First-principles data

We ran B3LYP-D4/C-PCM with 12 explicit outer waters on [Sn(C$_{2}$H$_{3}$O$_{2}$)(OH)$_{3}$(H$_{2}$O)$_{2}$] in water (octahedral, singlet, ligand bound by 1 carboxyl O; ligand, in any protonation state: acetate) and found that its average distance from tin to the coordinated carboxyl oxygen is 2.125 Å, its average Sn–OH bond length is 2.043 Å, its mean tin–oxygen distance for inner-sphere water ligands is 2.160 Å, its number of solute–outer water hydrogen bonds with the solute as donor is 5 and its number of H-bonds accepted from outer-shell waters is 7.